First-principles data

| Compound | Space group | Case | Method | Result | lab value |
|---|---|---|---|---|---|
| H4MnO2BrCl | Cm | - | HSE06 | theoretical band gap 4.64 eV | - |
| PbGe2Te3 | Immm, no. 71 | - | HSE06@PBE | theoretical band gap 0.82 eV | - |
| FeNbO4 | Cmmm | spins alternating (001) planes | LAK | theoretical band gap 1.63 eV | FeNbO4 (phase not stated): optical gap 2.05 eV (indirect, photoelectrolysis quantum efficiency) |
| ZnC2S4 | P21/c, no. 14 | uniaxially strained by -1.5% along [001] | LDA | density of states within about 0.4 eV of the Fermi level 0.250 states/eV per atom | - |